Calculated properties

## sodium cuprate(III) (space group No. 63), temperature: 300
Boltzmann equation in PET-OMAD, on a structure that the potential relaxed and DFT didn't results
average lattice thermal conductivity at 300 K from the Boltzmann transport equation with a machine-learned potential: 5.31 W/m·K
largest eigenvalue of the κ_l tensor at 300 K (MLIP + BTE): 10.70 W/m·K
lattice contribution to the thermal conductivity at 300 K, minimized over direction (Boltzmann equation, ML interatomic potential): 2.25 W/m·K
max/min LTC anisotropy at 300 K (MLIP-BTE): 4.76
average lattice thermal conductivity without isotope scattering at 300 K from the Boltzmann transport equation with a machine-learned interatomic potential: 5.34 W/m·K
mean relative phonon linewidth at 300 K (BTE, machine-learning potential): 4.1 %